Computed values

According to r2SCAN+rVV10, hexagonal TaSi2 (10-10) on top of cubic CaO (100), lattice match 2 has a shortest interatomic distance across the interface of 2.04 Å and an interfacial dipole energy of 2.19 eV.
According to r2SCAN+rVV10, CaF2-type NiSi2 (110) on top of zinc-blende BN (100), lattice match 2 has a shortest interatomic distance across the interface of 1.79 Å and an interfacial dipole energy of 0.483 eV.
At the r2SCAN+rVV10 level, P63/mmc Ru(0001) on Fm-3m CdO(100) shows a shortest interatomic distance across the interface of 2.25 Å and an interfacial dipole energy of 1.45 eV.
According to r2SCAN+rVV10, Pm-3m VTc(100) on P42/mnm TiO2(100) has a shortest interatomic distance across the interface of 1.81 Å and an interfacial dipole energy of -1.46 eV.
According to r2SCAN+rVV10, Pm-3n V3Sn(110) on Fd-3m C(110), fit 2 has a shortest interatomic distance across the interface of 1.97 Å.
At the r2SCAN+rVV10 level, B1 LiF (100) on top of cubic Si (100), lattice match 3 shows a shortest interatomic distance across the interface of 1.73 Å and an interfacial dipole energy of -1.71 eV.
According to r2SCAN+rVV10, cubic BaMoO3 (110) on top of β-Li3Sb (110) has a shortest interatomic distance across the interface of 1.82 Å and an interfacial dipole energy of -0.631 eV.
According to r2SCAN+rVV10, orthorhombic YGe (001) on top of trigonal MgCl2 (0001) has a shortest interatomic distance across the interface of 3.30 Å and an interfacial dipole energy of 0.619 eV.
According to r2SCAN+rVV10, fluorite-type PtIn2 (111) on top of tetragonal Bi2O2Se (101) has a shortest interatomic distance across the interface of 2.21 Å and an interfacial dipole energy of 0.659 eV.
At the r2SCAN+rVV10 level, trigonal Sc2C (10-10) on top of hexagonal AlN (11-20), lattice match 2 shows a shortest interatomic distance across the interface of 2.12 Å and an interfacial dipole energy of -0.681 eV.
At the r2SCAN+rVV10 level, trigonal ZrTe2 (0001) on top of cubic HgF2 (111) shows a shortest interatomic distance across the interface of 3.16 Å and an interfacial dipole energy of -1.49 eV.
At the r2SCAN+rVV10 level, CsCl-type HoRh (111) on top of monoclinic CuNbO3 (021) shows a shortest interatomic distance across the interface of 2.11 Å and an interfacial dipole energy of -0.721 eV.